Computed values

Nb(N(CH₃)₂)5 + BH₃ → NbH(N(CH₃)₂)4 + BH₂N(CH₃)₂ (gas phase) by ωB97M-V//ωB97X-D3(BJ) (remark: not checked against measurements) => reaction enthalpy ΔH_r (298 K) -109.1 kJ mol⁻¹, ΔG_rxn (100 °C, 1 bar) -126.4 kJ mol⁻¹, ΔG_rxn (200 °C, 1 bar) -130.1 kJ mol⁻¹, ΔG_rxn (300 °C, 1 bar) -133.6 kJ mol⁻¹, ΔG_rxn (400 °C, 1 bar) -136.8 kJ mol⁻¹
the gas-phase abstraction SiH3N(CH3)2 + F → SiH3N(CH2)(CH3) + HF by r2SCAN-D4//ωB97X-D3(BJ) => reaction enthalpy ΔH_r (298 K) -190.5 kJ mol⁻¹
gas-phase ligand exchange via proton transfer IrCl(CO)₃ + (CH₃)₂NNH₂ → Ir(CH₃N(CH₃)NH)(CO)₃ + HCl by PW6B95-D3(BJ)//ωB97X-D3(BJ) (remark: the same calculation in ωB97M-V missed its lab check on transition metals' reaction enthalpies) => reaction enthalpy ΔH_r (298 K) 76.2 kJ mol⁻¹
metathesis reaction HfH₃Cl + BH₃ → HfH₄ + BH₂Cl in the gas phase by PW6B95-D3(BJ)//ωB97X-D3(BJ) (remark: not checked against measurements) => reaction enthalpy ΔH_r (298 K) 123.9 kJ mol⁻¹
gas-phase abstraction Ti(N(CH3)2)3Cp + OH → Ti(CH3NCH2)(N(CH3)2)2Cp + H2O by PW6B95-D3(BJ)//ωB97X-D3(BJ) (remark: the same calculation in ωB97M-V missed its lab check on transition metals' reaction enthalpies) => reaction enthalpy ΔH_r (298 K) -158.1 kJ mol⁻¹
gas-phase reaction Mo(cyclo[CH2CHCHCHCHCHCH])(CO)2 + Si(CH3)(OSiH3)3 → Mo(cyclo[CH2CHCHCHCHCHCH])(Si(OSiH3)3)(CH3)(CO)2, second reactant: a molecular model of a methyl; surface modeled: a low-k organosilicate by PW6B95-D3(BJ)//ωB97X-D3(BJ) (remark: not checked against measurements; the path may end in a higher isomer of the product) => reaction enthalpy ΔH_r (298 K) -24.9 kJ mol⁻¹
insertion reaction RhCl(PF₃)₂ + SiCl₂ → Rh(SiCl₃)(PF₃)₂ in the gas phase by PBE0-D3(BJ)//ωB97X-D3(BJ) (remark: the same calculation in ωB97M-V missed its lab check on transition metals' reaction enthalpies; the bond is only partly broken in the product) => reaction enthalpy ΔH_r (298 K) -238.7 kJ mol⁻¹
the gas-phase ligand exchange MoO2(CH3)Br + Al(CH3)3 → MoO2(CH3)2 + Al(CH3)2Br by PBE0-D3(BJ)//ωB97X-D3(BJ) (remark: not checked against measurements) => reaction enthalpy ΔH_r (298 K) -27.7 kJ mol⁻¹
the gas-phase ligand exchange GeH4 + Al(C2H5)3 → GeH3CH2CH3 + AlH(C2H5)2 by ωB97M-V//ωB97X-D3(BJ) (remark: not checked against measurements) => reaction enthalpy ΔH_r (298 K) 9.1 kJ mol⁻¹, ΔG_rxn (100 °C, 1 bar) -2.9 kJ mol⁻¹, ΔG_rxn (200 °C, 1 bar) -6.8 kJ mol⁻¹, ΔG_rxn (300 °C, 1 bar) -10.9 kJ mol⁻¹, ΔG_rxn (400 °C, 1 bar) -15.0 kJ mol⁻¹
the gas-phase abstraction IrCl(CO)3 + SiH3 → Ir(CO)3 + SiH3Cl by PW6B95-D3(BJ)//ωB97X-D3(BJ) (remark: the same calculation in ωB97M-V missed its lab check on transition metals' reaction enthalpies; strong spin-orbit coupling is left out) => reaction enthalpy ΔH_r (298 K) -71.5 kJ mol⁻¹
metathesis reaction InH₂(CH₃) + BH₃ → InH₃ + BH₂CH₃ in the gas phase by PW6B95-D3(BJ)//ωB97X-D3(BJ) (remark: not checked against measurements) => reaction enthalpy ΔH_r (298 K) -36.9 kJ mol⁻¹
the gas-phase reaction CH3CH2NCH2 → C2H5 + CH2N by PBE0-D3(BJ) => heat of reaction, ΔH, at 298 K 296.1 kJ mol⁻¹, entropy change of the reaction at 298 K and 1 bar 182 J/(mol K)
the gas-phase protolysis NbClF4 + HCl → NbCl2F3 + HF by CCSD(T)//ωB97X-D3(BJ) (remark: the same calculation in ωB97M-V missed its lab check on transition metals' reaction enthalpies) => reaction enthalpy ΔH_r (298 K) 25.2 kJ mol⁻¹
ligand exchange Sb(N(CH₃)₂)3 + SiH₂Cl₂ → Sb(N(CH₃)₂)2Cl + SiH₂ClN(CH₃)₂ in the gas phase by PBE0-D3(BJ)//ωB97X-D3(BJ) (remark: not checked against measurements) => reaction enthalpy ΔH_r (298 K) -63.3 kJ mol⁻¹
the gas-phase insertion TaH3Cp2 + SiHCl → TaH2(SiH2Cl)Cp2 by ωB97M-V//ωB97X-D3(BJ) (remark: this method missed its lab check on transition metals' reaction enthalpies) => reaction enthalpy ΔH_r (298 K) -253.1 kJ mol⁻¹, ΔG_rxn (100 °C, 1 bar) -184.1 kJ mol⁻¹, ΔG_rxn (200 °C, 1 bar) -165.3 kJ mol⁻¹, ΔG_rxn (300 °C, 1 bar) -146.6 kJ mol⁻¹, ΔG_rxn (400 °C, 1 bar) -128.1 kJ mol⁻¹
reaction of WCl₄F₂ with HF to form WCl₃F₃ and HCl in the gas phase by PBE0-D3(BJ)//ωB97X-D3(BJ) (remark: the same calculation in ωB97M-V missed its lab check on transition metals' reaction enthalpies) => reaction enthalpy ΔH_r (298 K) -23.4 kJ mol⁻¹
metathesis reaction WOCl₄ + Ga(CH₃)₃ → WO(CH₃)Cl₃ + Ga(CH₃)₂Cl in the gas phase by r2SCAN-D4//ωB97X-D3(BJ) (remark: not checked against measurements) => reaction enthalpy ΔH_r (298 K) -43.2 kJ mol⁻¹
the gas-phase protolysis Al(N(CH3)2)3 + N2H4 → Al(N(CH3)2)2(NH2NH) + HN(CH3)2 by r2SCAN-D4//ωB97X-D3(BJ) => reaction enthalpy ΔH_r (298 K) -0.7 kJ mol⁻¹
the gas-phase ligand exchange Ga(CH3)3 + BBr3 → Ga(CH3)2Br + BBr2CH3 by PBE0-D3(BJ)//ωB97X-D3(BJ) (remark: not checked against measurements) => reaction enthalpy ΔH_r (298 K) -113.3 kJ mol⁻¹
gas-phase ligand exchange Ir(CH2CHCHCH2)Cp + Al(CH3)3 → Ir(CH2CHCHCH2)(CH3) + Al(CH3)2Cp by ωB97M-V//ωB97X-D3(BJ) (remark: not checked against measurements) => reaction enthalpy ΔH_r (298 K) 184.1 kJ mol⁻¹, ΔG_rxn (100 °C, 1 bar) 175.0 kJ mol⁻¹, ΔG_rxn (200 °C, 1 bar) 172.5 kJ mol⁻¹, ΔG_rxn (300 °C, 1 bar) 169.9 kJ mol⁻¹, ΔG_rxn (400 °C, 1 bar) 167.3 kJ mol⁻¹
gas-phase reaction of Ni(CO)₃ with Cl₂ giving the oxidative-addition product NiCl₂(CO)₃ by PW6B95-D3(BJ)//ωB97X-D3(BJ) (remark: the same calculation in ωB97M-V missed its lab check on transition metals' reaction enthalpies) => reaction enthalpy ΔH_r (298 K) -177.6 kJ mol⁻¹
the gas-phase ligand exchange Mo(CH2CHCH2)Cp(CO)2 + SiH2Cl2 → MoHCp(CO)2 + SiHCl2CH2CHCH2 by r2SCAN-D4//ωB97X-D3(BJ) (remark: not checked against measurements) => reaction enthalpy ΔH_r (298 K) 135.2 kJ mol⁻¹
gas-phase reaction MoOCl4 + SiH3OSiOSiH3 → MoO(SiCl(OSiH3)2)Cl3, second reactant: a molecular model of a twofold Si, which is a silylene; surface modeled: silica by ωB97M-V//ωB97X-D3(BJ) (remark: not checked against measurements) => reaction enthalpy ΔH_r (298 K) -225.4 kJ mol⁻¹, ΔG_rxn (100 °C, 1 bar) -157.0 kJ mol⁻¹, ΔG_rxn (200 °C, 1 bar) -137.9 kJ mol⁻¹, ΔG_rxn (300 °C, 1 bar) -118.9 kJ mol⁻¹, ΔG_rxn (400 °C, 1 bar) -100.0 kJ mol⁻¹
metathesis reaction SnH₃Cl + BH₃ → SnH₄ + BH₂Cl in the gas phase by CCSD(T)//ωB97X-D3(BJ) (remark: not checked against measurements) => reaction enthalpy ΔH_r (298 K) -13.6 kJ mol⁻¹
metathesis reaction TaCl₅ + In(CH₃)₃ → Ta(CH₃)Cl₄ + In(CH₃)₂Cl in the gas phase by PW6B95-D3(BJ)//ωB97X-D3(BJ) (remark: not checked against measurements) => reaction enthalpy ΔH_r (298 K) -33.0 kJ mol⁻¹
metathesis reaction HfH₃I + AlH₃ → HfH₄ + AlH₂I in the gas phase by PW6B95-D3(BJ)//ωB97X-D3(BJ) (remark: not checked against measurements) => reaction enthalpy ΔH_r (298 K) 53.6 kJ mol⁻¹
gas-phase ligand exchange via proton transfer ReF₆ + HN(CH₃)₂ → Re(N(CH₃)₂)F₅ + HF by ωB97M-V//ωB97X-D3(BJ) (remark: this method missed its lab check on transition metals' reaction enthalpies; strong spin-orbit coupling is left out) => reaction enthalpy ΔH_r (298 K) -77.7 kJ mol⁻¹, ΔG_rxn (100 °C, 1 bar) -72.3 kJ mol⁻¹, ΔG_rxn (200 °C, 1 bar) -70.3 kJ mol⁻¹, ΔG_rxn (300 °C, 1 bar) -68.3 kJ mol⁻¹, ΔG_rxn (400 °C, 1 bar) -66.4 kJ mol⁻¹
homogeneous gas reaction Nb(CH₃O)₅ + O → Nb(CH₃O)₄(HCHO) + OH (abstraction by O) by PW6B95-D3(BJ)//ωB97X-D3(BJ) (remark: the same calculation in ωB97M-V missed its lab check on transition metals' reaction enthalpies) => reaction enthalpy ΔH_r (298 K) -47.6 kJ mol⁻¹
gas-phase reaction MoO2Br2 + Si(NH2)3 → MoOBr2 + Si(O)(NH2)3, second reactant: a molecular model of a K centre, which is a threefold Si with an unpaired electron; surface modeled: silicon nitride by PW6B95-D3(BJ)//ωB97X-D3(BJ) (remark: not checked against measurements; the pair has a much lower bound form, so the molecule may stay on the site instead) => reaction enthalpy ΔH_r (298 K) 70.2 kJ mol⁻¹
the gas-phase ligand exchange Nb(CH3O)5 + AlCl3 → Nb(CH3O)4Cl + Al(CH3O)Cl2 by PBE0-D3(BJ)//ωB97X-D3(BJ) (remark: not checked against measurements) => reaction enthalpy ΔH_r (298 K) -21.6 kJ mol⁻¹
gas-phase reaction MoOCl4 + Si(OH)(CH3)(OSiH3)2 → Mo(OSi(CH3)(OSiH3)2)(OH)Cl4, second reactant: a molecular model of a silanol beside a methyl; surface modeled: a low-k organosilicate by PBE0-D3(BJ)//ωB97X-D3(BJ) (remark: not checked against measurements) => reaction enthalpy ΔH_r (298 K) 7.0 kJ mol⁻¹
gas-phase ligand exchange Sc(Me-amd)3 + BH3 → ScH(Me-amd)2 + BH2N(C(CH3)(NCH3))(CH3), Me-amd: N,N'-dimethylacetamidinate by PW6B95-D3(BJ)//ωB97X-D3(BJ) (remark: not checked against measurements) => reaction enthalpy ΔH_r (298 K) 33.0 kJ mol⁻¹